DFT results

## BaMg4Ge3 (space group P4/mmm), neutral Ge vacancy (8-fold site), 32-atom cell
HSE06 results
DOS within ~0.4 eV of EF: 0.190 states/eV per atom

## orthorhombic Sc2S3 (space group #70), Pt-for-Sc substitution (Pt_Sc) (site 1 of 2), substituted fraction x = 1/16
r²SCAN results
ΔE_sub: 5.8 eV